Computed values

rocksalt calcia
functional: r2SCAN+rVV10
shear modulus G: 84 GPa
Young modulus: 204 GPa
experiment: shear modulus = 81.4 GPa (rock salt, 298 K, Hill average of single-crystal constants, ultrasonic pulse), Young's modulus = 181 GPa (polycrystal, 273 K)

ordered InSb0.5As0.5 (space group No. 115)
functional: r2SCAN+rVV10
shear modulus G: 25 GPa
Young modulus: 64 GPa

GeV2MoO10 (space group No. 4)
functional: r2SCAN+U
shear modulus G: 44 GPa
Young modulus: 105 GPa

ScBaO3 (space group No. 221)
functional: r2SCAN
shear modulus G: 49 GPa
Young modulus: 131 GPa

nickel digermanide (space group No. 63)
functional: r2SCAN
shear modulus G: 15 GPa
Young modulus: 43 GPa

GaCo3Zr2 (space group No. 194)
functional: PBEsol
shear modulus G: 72 GPa
Young modulus: 191 GPa

Hf3SbS (space group No. 129)
functional: r2SCAN+D4
shear modulus G: 58 GPa
Young modulus: 144 GPa

TcW5As12 (space group No. 1)
functional: r2SCAN
shear modulus G: 91 GPa
Young modulus: 229 GPa

ScMn4N5 (space group No. 156)
functional: r2SCAN
shear modulus G: 67 GPa
Young modulus: 178 GPa

Sr2CdTeO6 (space group P21/c)
functional: r2SCAN+rVV10
shear modulus G: 54 GPa
Young modulus: 143 GPa

Au3Y (space group No. 59)
functional: r2SCAN
shear modulus G: 28 GPa
Young modulus: 78 GPa

Cd9Te7Se2 (space group P-4m2)
functional: r2SCAN+rVV10
shear modulus G: 13 GPa
Young modulus: 36 GPa

PdTa2C (space group No. 164)
functional: r2SCAN
shear modulus G: 84 GPa
Young modulus: 223 GPa

TiZr2KN4 (space group No. 166)
functional: r2SCAN
shear modulus G: 100 GPa
Young modulus: 248 GPa

LaInTeO6 (space group P-31c)
functional: r2SCAN
shear modulus G: 54 GPa
Young modulus: 142 GPa

BaZn3S4 (space group P2)
functional: r2SCAN
shear modulus G: 18 GPa
Young modulus: 46 GPa

FeBa2S4 (space group No. 11)
functional: r2SCAN+rVV10
shear modulus G: 19 GPa
Young modulus: 48 GPa

Pb3HgRu4O14 (space group R-3m)
functional: PBEsol
shear modulus G: 82 GPa
Young modulus: 212 GPa

AlCu2O2 (space group No. 164)
functional: r2SCAN
shear modulus G: 63 GPa
Young modulus: 168 GPa

NbKTe2 (space group No. 8)
functional: r2SCAN+rVV10
shear modulus G: 25 GPa
Young modulus: 63 GPa

ZnNiSb (space group No. 129)
functional: r2SCAN
shear modulus G: 49 GPa
Young modulus: 128 GPa

Mo2Ga3La3O12 (space group No. 1)
functional: r2SCAN
shear modulus G: 49 GPa
Young modulus: 129 GPa

BiInSn6Te8 (space group P4/mmm)
functional: r2SCAN
shear modulus G: 28 GPa
Young modulus: 69 GPa

Sn2PdSrO6 (space group No. 65)
functional: r2SCAN+rVV10
shear modulus G: 76 GPa
Young modulus: 199 GPa

Fe2VGa (space group Fm-3m)
functional: r2SCAN
shear modulus G: 97 GPa
Young modulus: 242 GPa

Ru2Bi5O12 (space group No. 12)
functional: r2SCAN
shear modulus G: 44 GPa
Young modulus: 118 GPa

Ta2Ti18O41 (space group No. 5)
functional: r2SCAN+U
shear modulus G: 59 GPa
Young modulus: 162 GPa

ordered Mg0.75Zn0.25O (space group No. 8)
functional: r2SCAN
shear modulus G: 48 GPa
Young modulus: 128 GPa

SnGaI4 (space group No. 12)
functional: r2SCAN
shear modulus G: 3 GPa
Young modulus: 9 GPa

Sc4S4Br (space group No. 87)
functional: r2SCAN
shear modulus G: 51 GPa
Young modulus: 125 GPa

In6IrRh (space group No. 65)
functional: r2SCAN
shear modulus G: 51 GPa
Young modulus: 129 GPa

La7C54 (space group No. 162)
functional: r2SCAN+rVV10
shear modulus G: 101 GPa
Young modulus: 249 GPa